Simulation summary

Task: estimate the r2SCAN ΔSCF on r2SCAN+rVV10 geometries result for a surface Mo atom (bonded to O and 10 Mo, and to N of the adsorbate; 0.9 Å below the adsorbate-free surface's top heavy atom; one of 2 alike) beside reacted Hf(NMe2)4 (split into C6H18HfN3 (on Mo and O) and C2H6N (on Mo)) on Mo(110), with half a layer of O in threefold hollows (2×1) (coverage 0.89 per nm²) (remark: its lab check passed, but had no case like this; other products may be lower).
Answer: core-level Mo 3d5/2 binding energy (from the Fermi level, calibrated to one measured line) 228.01 eV, core-level Mo 3d5/2 binding-energy shift (relative to the substrate's own line) 0.12 eV, initial-state part of the Mo 3d5/2 shift (relative to the substrate's own line) 0.29 eV and final-state (screening) part of the Mo 3d5/2 shift (relative to the substrate's own line) -0.17 eV